First-principles data

Compound  Space group  Method  ΔH$_f$ [eV atom⁻¹]
PbBiO2Br  P4mm  DFT-r2SCAN  -1.25